First-principles data

crystal & case & theory & remark & result \\
\hline
low-density non-crystalline InGaZnO$_{4}$ (mass density 4.75 g/cm³) & O atom (bonded to 2 Ga and 1 Zn at 1.82 to 1.94 Å) (the lower in coupling of 2 such), defect-free, quenched sample 6 & HSE06 on r2SCAN geometries & such values missed their lab check; a learned potential made the glass & ¹⁷O NMR quadrupolar coupling parameter C_Q 5.45 MHz \\
amorphous indium zinc oxide with an atomic In:Zn ratio of 2:1 & O atom (neighbours Zn at 1.96 Å (which has 4 O), In at 2.12 Å (4 O), In at 2.19 Å (6 O), In at 2.56 Å (6 O); 2.78 Å from the defect) at an O vacancy holding one H (charge +1; as H on metal; the missing O was bonded to 3 In; nearest metals In at 1.8 Å, In at 2.1 Å, In at 3.5 Å, In at 3.6 Å and In at 3.6 Å) & r²SCAN & such values missed their lab check; a learned potential made the glass; includes a lasting rearrangement of the glass & ¹⁷O NMR quadrupolar coupling parameter C_Q -2.90 MHz; asymmetry η$_{Q}$ of the quadrupole coupling tensor 0.21 \\
Ga$_{2}$O$_{3}$ (amorphous) & O atom (neighbours Ga at 1.84 Å (which has 4 O), Ga at 1.88 Å (4 O), Ga at 1.95 Å (5 O); 2.58 Å from the defect) at interstitial H (charge -1; as H on metal; nearest metals Ga at 1.6 Å, Ga at 2.5 Å, Ga at 2.6 Å, Ga at 2.8 Å and Ga at 3.7 Å) & r²SCAN & such values missed their lab check; a learned potential made the glass; usually not the lowest form at this charge; includes a lasting rearrangement of the glass & ¹⁷O NMR quadrupolar coupling parameter C_Q 6.23 MHz; asymmetry η$_{Q}$ of the quadrupole coupling tensor 0.36 \\
a-In–Ga–Zn–O with cation ratio In:Ga:Zn = 1:1:2 & O atom (bonded to 1 In and 2 Zn; 3.58 Å from the defect) at interstitial H (charge -1; as H on metal; nearest metals Ga at 1.6 Å, Zn at 1.9 Å, Zn at 2.3 Å, In at 3.0 Å and Zn at 3.2 Å) & HSE06 on r2SCAN geometries & such values missed their lab check; a learned potential made the glass; usually not the lowest form at this charge; includes a lasting rearrangement of the glass & ¹⁷O NMR quadrupolar coupling parameter C_Q 3.76 MHz \\